Computed values

| compound | case | theory | remark | minimum energy thermochemically required for the reaction at 0 K [eV] |
|---|---|---|---|---|
| reaction ReOCl3(g) + e⁻ → ReCl3⁺(g) + O⁻(g) + e⁻ | - | r2SCAN-D4//ωB97X-D3(BJ) | not checked against measurements | 13.17 |
| gas-phase dissociative electron attachment e⁻ + GeHMe2Cl → GeHMeCl⁻ + CH3 | - | ωB97M-V//ωB97X-D3(BJ) | not checked against measurements | 1.25 |
| dissociative electron attachment to gas-phase SnH2Br2 yielding SnHBr2⁻ + H | - | ωB97M-V//ωB97X-D3(BJ) | not checked against measurements | -0.31 |
| gas-phase dissociative electron attachment e⁻ + n-C3F7I → CF3CF2CFI + F⁻ | parent molecule: heptafluoro-1-iodopropane | B2GP-PLYP-D3(BJ)//ωB97X-D3(BJ) | not checked against measurements | 1.35 |
| gas-phase dissociative electron attachment e⁻ + SiH3CH2SiH2Me → SiH2Me + CH2SiH3⁻ | parent molecule: 1,3-disilabutane | CCSD(T)//ωB97X-D3(BJ) | not checked against measurements | 2.77 |
| the gas-phase dissociative ionization e⁻ + ZrCl(NMe2)2 → ZrCl(NMe2)⁺ + NMe2 + 2 e⁻ | - | ωB97M-V//ωB97X-D3(BJ) | not checked against measurements | 10.16 |
| gas-phase electron-impact dissociative ionization GeH2Br + e⁻ → Br⁺ + GeH2 + 2e⁻ | - | B2GP-PLYP-D3(BJ)//ωB97X-D3(BJ) | not checked against measurements | 14.16 |
| the gas-phase dissociative ionization e⁻ + AsH2(OH) → AsH2 + OH⁺ + 2 e⁻ | - | B2GP-PLYP-D3(BJ)//ωB97X-D3(BJ) | not checked against measurements | 16.16 |
| gas-phase electron-impact dissociative ionization SiFClI + e⁻ → F⁺ + SiClI + 2e⁻ | - | PBE0-D3(BJ)//ωB97X-D3(BJ) | not checked against measurements | 22.10 |
| gas-phase dissociative electron attachment e⁻ + 4-FC6H4NH2 → C6H6N⁻ (SMILES Nc1cc[c]cc1) + F | parent molecule: 4-fluoroaniline | B2GP-PLYP-D3(BJ)//ωB97X-D3(BJ) | not checked against measurements | 4.42 |
| gas-phase electron-impact dissociative ionization WO2S + e⁻ → O⁺ + WOS + 2e⁻ | - | r2SCAN-D4//ωB97X-D3(BJ) | not checked against measurements; a ground state's spin is unsure | 20.25 |
| electron-induced heterolytic dissociation GeF3(NH2) → GeF3⁻ + NH2⁺ in the gas phase | - | B2GP-PLYP-D3(BJ)//ωB97X-D3(BJ) | not checked against measurements | 11.21 |
| SiI3 + I⁻ channel of DEA to gaseous SiI4 | - | CCSD(T)//ωB97X-D3(BJ) | not checked against measurements | -0.21 |
| the gas-phase dissociative electron attachment e⁻ + RuO3F → RuO2F⁻ + O | - | r2SCAN-D4//ωB97X-D3(BJ) | not checked against measurements | 1.10 |
| the gas-phase dissociative electron attachment e⁻ + SiCl(OMe)3 → SiCl(OMe)2 + OCH3⁻ | - | ωB97M-V//ωB97X-D3(BJ) | not checked against measurements | 3.80 |
| CrCl + O⁻ channel of DEA to gaseous CrOCl | - | B2GP-PLYP-D3(BJ)//ωB97X-D3(BJ) | not checked against measurements; spin-contaminated | 3.18 |
| gas-phase ion-pair formation e⁻ + ZnCl(OiPr) → Zn(OiPr)⁺ + Cl⁻ + e⁻ | - | ωB97M-V//ωB97X-D3(BJ) | not checked against measurements | 8.98 |
| the gas-phase dissociative electron attachment e⁻ + AlHEt → AlEt + H⁻ | - | PBE0-D3(BJ)//ωB97X-D3(BJ) | not checked against measurements | 1.47 |
| reaction TiClI(g) + e⁻ → TiI⁺(g) + Cl⁻(g) + e⁻ | - | ωB97M-V//ωB97X-D3(BJ) | not checked against measurements | 8.24 |
| gas-phase dissociative electron attachment e⁻ + Al(Me-amd) → Al⁻ + Me-amd | Me-amd: N,N'-dimethylacetamidinato | CCSD(T)//ωB97X-D3(BJ) | not checked against measurements | 3.98 |
| process e⁻ + Fe(PF3)2 → Fe(PF3) + PF3⁻ (dissociative attachment, gas phase) | - | ωB97M-V//ωB97X-D3(BJ) | not checked against measurements; a ground state's spin is unsure | 1.42 |
| the gas-phase dissociative ionization e⁻ + PH2(NEt2) → PH2 + NEt2⁺ (rearranged) + 2 e⁻ | - | CCSD(T)//ωB97X-D3(BJ) | not checked against measurements | 7.87 |
| the gas-phase dissociative ionization e⁻ + SbBr2(NH2) → SbBr2 + NH2⁺ + 2 e⁻ | - | ωB97M-V//ωB97X-D3(BJ) | not checked against measurements | 13.88 |
| gas-phase dissociative ionization e⁻ + InEt2 → InEt⁺ + C2H5 + 2 e⁻ | - | CCSD(T)//ωB97X-D3(BJ) | not checked against measurements | 7.89 |
| the gas-phase dissociative ionization e⁻ + GeF4(NHMe2) → GeF4 + HNMe2⁺ + 2 e⁻ | - | PBE0-D3(BJ)//ωB97X-D3(BJ) | not checked against measurements | 9.00 |
| dissociative electron attachment to gas-phase RhS yielding S⁻ and Rh | - | ωB97M-V//ωB97X-D3(BJ) | not checked against measurements; a ground state's spin is unsure; an atom's spin-orbit lowering may be too small | 1.44 |
| the gas-phase dissociative ionization e⁻ + AsHBr2 → AsHBr⁺ + Br + 2 e⁻ | - | CCSD(T)//ωB97X-D3(BJ) | not checked against measurements | 11.24 |
| negative-ion formation pathway Mo(O2CH) + e⁻ → O2CH⁻ + Mo in the gas phase | - | r2SCAN-D4//ωB97X-D3(BJ) | not checked against measurements | 0.20 |
| gas-phase ion-pair formation e⁻ + SnMe2(NH2)2 → SnMe(NH2)2⁺ + CH3⁻ + e⁻ | - | PBE0-D3(BJ)//ωB97X-D3(BJ) | not checked against measurements | 9.10 |
| AlI + H⁻ channel of DEA to gaseous AlHI | - | CCSD(T)//ωB97X-D3(BJ) | not checked against measurements | 0.83 |
| reaction AsF2Br(g) + e⁻ → AsF2⁺(g) + Br⁻(g) + e⁻ | - | CCSD(T)//ωB97X-D3(BJ) | not checked against measurements | 8.58 |
| process e⁻ + MgI(OH) → MgI + OH⁻ (dissociative attachment, gas phase) | - | PBE0-D3(BJ)//ωB97X-D3(BJ) | not checked against measurements | 2.76 |